| Compound | Method | Remark | Result |
|---|---|---|---|
| amorphous Al0.48Hf0.42Si0.05Zr0.05OxNy (N/(N+O) = 0.33) | r2SCAN+rVV10 | a learned potential made the glass | mass density (ρ) 6.41 g/cm3 |
| amorphous Hf51Ti25Al24 oxide | r2SCAN+rVV10 | a learned potential made the glass | mass density (ρ) 6.817 g/cm3; Young's modulus of elasticity 140.148 GPa; average cation coordination number 5.815; mean bond length 2.013 Å; E_form -3.507 eV/atom |
| amorphous Mg28N19Ti30Zr23 | DFT (r2SCAN) | a learned potential made the glass | mass density (ρ) 4.216 g/cm3; mean coordination number 11.183; mean bond length 2.910 Å; E_form -0.501 eV/atom |
| amorphous Ge31S36Sb33 | r2SCAN+rVV10 | a learned potential made the glass | mass density (ρ) 4.60 g/cm3 |
| amorphous Si31Se64Te5 | r2SCAN+rVV10 | a learned potential made the glass | mass density (ρ) 3.36 g/cm3 |
| amorphous Zn0.31Al0.3In0.26Ga0.13O1.345 | r2SCAN+rVV10 | a learned potential made the glass | mass density (ρ) 5.18 g/cm3 |
| amorphous Si0.7Sr0.3OxNy (N/(N+O) = 0.18) | r2SCAN+rVV10 | a learned potential made the glass | mass density (ρ) 3.25 g/cm3 |
| amorphous Al0.89La0.11OxNy (N/(N+O) = 0.43) | r2SCAN+rVV10 | a learned potential made the glass | mass density (ρ) 3.62 g/cm3 |
| amorphous Y0.54Hf0.46O1.73 | r2SCAN+rVV10 | a learned potential made the glass | mass density (ρ) 7.08 g/cm3 |
| amorphous Si0.53Ta0.41Ti0.06OxNy (N/(N+O) = 0.09) | a learned potential | - | mass density (ρ) 4.310 g/cm3; atomic density 64.422 atoms/nm³; average cation coordination number 4.511 |
| amorphous Ge0.5Pb0.36Al0.14O1.57 | r2SCAN+rVV10 | a learned potential made the glass | mass density (ρ) 5.691 g/cm3; Young's modulus of elasticity 44.090 GPa; average cation coordination number 4.605; mean bond length 2.082 Å; E_form -1.844 eV/atom |
| amorphous Hf70Si19Al11 oxide | r2SCAN+rVV10 | a learned potential made the glass | mass density (ρ) 7.436 g/cm3; Young's modulus of elasticity 134.206 GPa; average cation coordination number 5.678; mean bond length 2.014 Å; E_form -3.503 eV/atom |
| amorphous Hf79Ba12Al9 oxide | r2SCAN+rVV10 | a learned potential made the glass | mass density (ρ) 8.264 g/cm3; Young's modulus of elasticity 117.032 GPa; average cation coordination number 6.302; mean bond length 2.197 Å; E_form -3.642 eV/atom |
| amorphous Si0.69Al0.31OxNy (N/(N+O) = 0.28) | r2SCAN+rVV10 | a learned potential made the glass | mass density (ρ) 2.715 g/cm3; Young's modulus of elasticity 128.344 GPa; average cation coordination number 4.056; mean bond length 1.712 Å; E_form -2.419 eV/atom |
| amorphous Si60B32Zr8 oxide | r2SCAN+rVV10 | a learned potential made the glass | mass density (ρ) 2.32 g/cm3 |
| amorphous Hf0.5La0.39Si0.11OxNy (N/(N+O) = 0.26) | r2SCAN+rVV10 | a learned potential made the glass | mass density (ρ) 7.57 g/cm3 |